First-principles data

Q: What does DFT-r2SCAN give for SrMgAu2Zn2 (P-3m1)?
A: The resistivity times mean free path along worst axis is 25.7 ×10⁻¹⁶ Ω m².

Task: estimate the DFT-r2SCAN result for Y7PdS5 (Cmcm).
Answer: resistivity times mean free path along worst axis 57.3 ×10⁻¹⁶ Ω m²